At the HSE06 level, the Si–Hf complex (Si_Al–Hf_Al) in theta-aluminum oxide (charge -1, spin 1/2, on the Al site with 4 O at a mean 1.77 Å and the Al site with 6 O at a mean 1.93 Å, about Cs symmetry, nucleus: O with 4 Al at 1.81 to 1.99 Å, 4.21 Å from the atom with the most spin, mean of 2 alike) shows an a_iso(¹⁷O) of -20.3 MHz, a ¹⁷O anisotropic hfi parameter (A∥ − a)/2 of -1.90 MHz, a ¹⁷O quadrupolar coupling constant C_Q of -0.92 MHz, an asymmetry parameter η of 0.19, a Voronoi spin population of the atom of 0.019 electrons and a spin-up minus spin-down s occupation in the atom's PAW sphere of 0.002 electrons.